SrZnSn in P6₃/mmc
functional: r²SCAN
solar absorptance of an opaque sample: 49 %
fraction of daylight transmitted by a 10-nm-thick film: 23 %
width of the photon-energy range with hyperbolic dispersion: 0.00 eV
avg. Im ε_inter for λ from 800 to 2500 nm: 11

Rb₃Cu₈S₆ in C2/m
functional: r²SCAN
elastic constant C46: 2.0 GPa

Zr₄Cu₂O in Fd3̄m
functional: r²SCAN
net magnetic moment μ: 0.18 Bohr magnetons per atom

La₂IrAu in P2₁/m
functional: r²SCAN
mean Bader basin volume V_Bader of La: 22.5 Å³
mean Bader basin volume V_Bader of Ir: 29.5 Å³
mean Bader basin volume V_Bader of Au: 29.8 Å³

Ba₃Mg₂Al₇ in R3̄m
functional: r²SCAN
ħω_p: 4.20 eV
Fermi velocity vF (rms): 6.49 ×10⁵ m/s
figure of merit ρ0λ: 18.7 ×10⁻¹⁶ Ω m²
minimum plasma frequency: 3.82 eV
max. plasma freq.: 4.38 eV
ρλ product along the best axis: 16.8 ×10⁻¹⁶ Ω m²

Mg5Zn2In4 in Pbam
functional: r²SCAN
ε2^inter(0.5 eV): 181
ε2^inter(0.75 eV): 105
ε2^inter(1 eV): 60
ε2^inter(1.25 eV): 41
ε2^inter(1.5 eV): 32
ε2^inter(2 eV): 17

RaPaO₂N in P4/mmm
functional: r²SCAN
ΔEf: -2.91 eV atom⁻¹

Rb₂Ga₂Si₃O₁₀ in C2
functional: r²SCAN
energy above the convex hull: 0.0 meV atom⁻¹
E_coh per atom: 5.57 eV atom⁻¹
theoretical density: 3.52 g/cm³

C₂₆H₃₂N₄NiO₄P₂S₄ in P1̄
functional: r²SCAN+rVV10
shortest P–S bond length: 1.99 Å
shortest N–Ni bond length: 2.07 Å

AcIrSbO in P4/nmm, 121Sb Mössbauer effect
functional: r²SCAN
chemical isomer shift of antimony with respect to InSb: 1.48 mm/s
nuclear quadrupole coupling constant of antimony: 4.27 mm/s
main component Vzz of the EFG tensor at Sb: -9.73 ×10²¹ V/m²
η of the EFG at Sb: 0.00

Pd₈PtTe₂ in C2/m
functional: r²SCAN
ε2^inter(3 eV): 12
ε2^inter(5 eV): 5.1

La4PtPS2 in P2/m
functional: r²SCAN+rVV10
bulk modulus K: 79 GPa

ScHfCuGa in F4̄3m
functional: r²SCAN
bulk modulus K: 112 GPa

Sr₂PdPt₃Sn₄ in P4̄m2
functional: r²SCAN
DOS at EF: 0.43 per eV per atom

Zr5VRu4 in P4/mmm
functional: r²SCAN
main component Vzz of the EFG tensor at V: 4.36 ×10²¹ V/m²
η of the EFG at V: 0.00
absolute value of the nuclear quadrupole coupling constant of vanadium: 5.48 MHz
highest nuclear quadrupole resonance frequency of vanadium: 1.17 MHz

Sc₃Zr in P6₃/mmc
functional: r²SCAN
ε2^inter(3 eV): 12
ε2^inter(5 eV): 4.7

LaIrZnGe₂ in I4̄m2
functional: r²SCAN
atomic volume: 19.0 Å³/atom

Rb₂HgZrCl₆ in R3̄
functional: r²SCAN+rVV10
ab-plane effective electron mass: 2.6 m0
me* along c: 5.0 m0

Ca₂PtGe in Amm2
functional: r²SCAN
real permittivity ε′ at 633 nm: 2.3
imaginary part of the dielectric constant at a wavelength of 633 nm: 13

Ca₂AgO₃ in C2/m
functional: r²SCAN
hole effective mass along the b axis: 0.18 m0
m* of holes at 17° from the a-axis: 3.4 m0
hole effective mass mh* at 17° from the (001) normal: 31 m0

ordered CuIn₀.₅Ga₁.₅ in P4̄m2
functional: r²SCAN
G-modulus: 33.4 GPa
Young modulus: 88.6 GPa
ν: 0.32
theoretical density: 7.28 g/cm³
incompressibility K: 84.1 GPa
universal elastic anisotropy (AU): 0.21

Heusler Ru2TiSn in Fm-3m
functional: r²SCAN
ruthenium 4d occupation number per atom: 7.5
normalized first moment of the occupied Ru 4d projected density of states about the VBM: -3.09 eV
titanium 3d occupation number per atom: 2.7
normalized first moment of the occupied Ti 3d projected density of states about the VBM: -3.04 eV
tin 5s occupation number per atom: 1.2
normalized first moment of the occupied Sn 5s projected density of states about the VBM: -9.35 eV

Hf4Co3Ir in R-3m
functional: r²SCAN
hafnium 5d occupation number per atom: 3.1
occupied Hf 5d band centre relative to EF: -2.84 eV
cobalt 3d occupation number per atom: 7.7
occupied Co 3d band centre relative to EF: -2.57 eV
iridium 5d occupation number per atom: 7.9
occupied Ir 5d band centre relative to EF: -3.84 eV

MnCu₂Au₂ in C2/m
functional: r²SCAN
manganese 3d occupation number per atom: 5.5
occupied Mn 3d band centre relative to EF: -3.28 eV
copper 3d occupation number per atom: 9.8
occupied Cu 3d band centre relative to EF: -2.72 eV
gold 5d occupation number per atom: 9.7
occupied Au 5d band centre relative to EF: -5.09 eV